Calculated properties

Q: What does PBEsol give for FeCoPtNi (space group Pmmm, orthorhombic) (biaxial ε∥ = +1%, (001) plane)?
A: The volume is 12.0 A^3/atom.

Q: What does mBJ give for AlO (space group Imm2)?
A: The orientationally averaged effective hole mass (harmonic average) is 1.570 m0.